{"formula": "Ti-Mo compound TiMo2", "sg": "I4/mmm", "case": "(001)-oriented surface", "xc": "DFT-PBE", "surface energy γ [J/m^2]": 2.50}
{"formula": "LuSI", "sg": "R-3m", "xc": "r²SCAN+rVV10", "mass density [g/cm3]": 6.23, "energy above the convex hull of competing phases [meV/atom]": 56, "E_coh [eV/atom]": 4.98, "experiment": "LuSI (hexagonal): density = 5.7 g/cm³ (X-ray density)"}
{"formula": "Ca-doped InP (4×10¹³ cm⁻³) under +0.6% strain", "xc": "VASP (r²SCAN)", "remark": "the next with an even envelope", "level spacing ΔE (ground to next level) [meV]": 21.4}
{"formula": "Sc-Mg compound ScMg3", "sg": "P4/nmm", "xc": "DFT (r2SCAN)", "average volume per atom [Å³ per atom]": 23.0}
{"formula": "Y-Th-Ni compound YTh3Ni8", "sg": "Fmmm", "xc": "DFT (r2SCAN)", "average volume per atom [Å³ per atom]": 17.8}
{"formula": "delafossite CuGaO2", "sg": "R-3m", "xc": "DFT (r2SCAN)", "optical dielectric constant calculated with r2SCAN": 5.49}
{"formula": "TlPb2BrCl6", "sg": "P21/c", "xc": "hybrid DFT (HSE06)", "calculated band gap E_g [eV]": 2.85}
{"formula": "barium yttrium oxide (Ba3Y4O9)", "sg": "R3", "xc": "DFT (r2SCAN)", "average volume per atom [Å³ per atom]": 17.0}
{"formula": "terbium cobalt silicide (TbCo2Si2)", "sg": "I4/mmm", "case": "(001)-oriented surface", "xc": "RPBE", "CH3 adsorption energy using the revised PBE functional of Hammer, Hansen and Nørskov [eV]": 0.19, "RPBE adsorption energy of C [eV]": 2.34, "RPBE-calculated ΔE_ads(C) − ΔE_ads(CH3) [eV]": 2.15}
{"formula": "lanthanum titanium tin antimonide (LaTi3SnSb3)", "sg": "Fmmm", "xc": "DFT (r2SCAN)", "mean specific surface energy of the Wulff polyhedron [J/m^2]": 0.74, "surface area fraction of the dominant form on the equilibrium crystal shape [%]": 57, "particle flatness (Wulff model)": 2.42, "Wulff shape elongation": 1.05, "Wulff crystal sphericity": 0.78, "5 nm particle formation energy [eV/atom]": -0.572}
{"formula": "Ge in FER-type silica with 3 Ge", "xc": "Our DFT code (PBE-D4)", "BE of CH3CN [kJ/mol]": 69.5, "mass density [g/cm3]": 2.12, "PLD [Å]": 3.9}
{"formula": "yttrium neptunium oxide (YNpO4)", "sg": "R-3m", "xc": "DFT (r2SCAN)", "E(lowest collinear) − E(noncollinear) [meV per magnetic atom]": 0.0, "stabilisation energy of non-collinear magnetic order at fixed crystal structure [meV per magnetic atom]": 0.0, "noncoplanar energy gain ΔE vs. the lowest collinear or coplanar spin arrangement [meV per magnetic atom]": 0.0, "energy gain of the lowest magnetic state found (collinear or noncollinear) over the trial's own order [meV per magnetic atom]": 54.4, "m_net per magnetic atom (spins free to rotate) [μB]": 0.00, "net magnetization after relaxing the spin orientations [T]": 0.00}
{"formula": "BaPdP", "sg": "P21/c", "case": "(100) surface", "xc": "DFT (r2SCAN)", "surface energy γ [J/m^2]": 0.59}
{"formula": "BPSe2S2", "sg": "P1", "xc": "GW (G₀W₀@r²SCAN)", "calculated band gap E_g [eV]": 2.99}
{"formula": "wurtzite BP", "xc": "DFT (r2SCAN)", "mass density [g/cm3]": 2.97, "energy above the convex hull of competing phases [meV/atom]": 14, "E_coh [eV/atom]": 5.26, "experiment": "BP (F-43m): cohesive energy = 5.04 eV per atom (heats of formation); BP (cubic, F-43m): density = 2.97 g/cm³ (theoretical density)"}
{"formula": "Al2O3: α-Al2O3 with 1 O and 4 H added, in charge state +2, structure eae861", "xc": "Our DFT code (PBEsol)", "energy relative to the initial configuration [eV]": -1.64}
{"formula": "ErSF", "sg": "P4/nmm", "xc": "DFT (r2SCAN)", "E_f [eV/atom]": -3.36}
{"formula": "LiSrSF", "sg": "P4/nmm", "xc": "hybrid DFT (HSE06)", "calculated band gap E_g [eV]": 4.69}
{"formula": "actinium indium silicide (AcInSi)", "sg": "Imma", "xc": "DFT (r2SCAN)", "magnetic moment [Bohr magnetons per atom]": 0.00}
{"formula": "GaAl3O6", "sg": "R3", "case": "ion: Cu, by: interstitial", "xc": "the learned potential PET-MAD (on structures that it relaxed and DFT didn't)", "Cu interstitial migration energy E_m (machine learning interatomic potential) [eV]": 0.99, "energy barrier for interstitial copper migration in three dimensions from a machine-learned interatomic potential [eV]": 2.84}
{"formula": "K2Na2Mg3H10", "sg": "I4/mmm", "xc": "DFT (r2SCAN)", "energy above the convex hull of competing phases [meV/atom]": 34}
{"formula": "NV⁻ center in 3C-SiC with 0.53% ¹³C and 3.8% ²⁹Si under (+2, +2, +2)% strain", "xc": "r²SCAN hyperfine tensors in a cluster-correlation expansion (single nuclei)", "effective transverse relaxation time T_2* [µs]": 0.632}
{"formula": "Si: the Si(001) surface with 3 F added, structure d76d4b", "xc": "Our DFT code (PBEsol)", "energy relative to the initial configuration [eV]": 0.21}
{"formula": "MgTaO2N", "sg": "P21/m", "xc": "r²SCAN+rVV10", "mass density [g/cm3]": 7.37, "E_coh [eV/atom]": 6.50}
{"formula": "Ba3ScTe5", "sg": "P63/mcm", "case": "(11-20) surface", "xc": "r²SCAN+rVV10", "surface energy γ [J/m^2]": 0.55}
{"formula": "strontium rhodium germanide (SrRh2Ge2)", "sg": "I4/mmm", "case": "(103)-oriented surface", "xc": "DFT (r2SCAN)", "surface energy γ [J/m^2]": 1.12}
{"formula": "Be-doped BAs (10^18.78 cm⁻³) grown at 900 °C with an anion share of 0.4", "xc": "Our DFT code (r²SCAN)", "remark": "an upper limit", "common logarithm of the compensating charge per cubic centimetre": 12}
{"formula": "LaPt", "sg": "P-6m2", "case": "(11-21) surface", "xc": "r²SCAN+rVV10", "surface energy γ [J/m^2]": 0.79}
{"formula": "Si with 8% Ge, doped with 10^19.5 cm⁻³ Ga, grown at 800 °C", "xc": "Our DFT code (r²SCAN)", "log10 of the p-type carrier density in 1/cm³": 19.50, "acceptor level above the valence band maximum [eV]": 0.0373, "μ − μ_sat [eV]": -0.216}
{"formula": "bismuth molybdenum oxide (Bi2MoO6)", "sg": "I-42m", "xc": "r²SCAN+U", "magnetic moment [Bohr magnetons per atom]": 0.00}
{"formula": "Sr2BiI", "sg": "R-3m", "xc": "r²SCAN+rVV10", "average volume per atom [Å³ per atom]": 40.3}
{"formula": "Ca3AsN", "sg": "Im-3", "xc": "DFT-PBEsol", "calculated band gap E_g [eV]": 0.75}